Ru(0001) surface with a 1/4 ML p(2×2) oxygen adlayer in hcp hollow sites, C atom (in C4H12N2Si; bonded to 3 H and N; C-N 1.46 Å; one of 2 alike) of reacted SiH2(NMe2)2 (split into C4H12N2Si (on O and Ru) and 2 × H (on Ru)), at a coverage of 0.99/nm²
functional: r²SCAN ΔSCF on r²SCAN+rVV10 geometries
remark: not checked against measurements; other products may be lower
initial-state part of the C 1s shift (relative to C bonded to 3 H and N in gaseous SiH2(NMe2)2, after adding the adsorbate-free surface's work function): 0.78 eV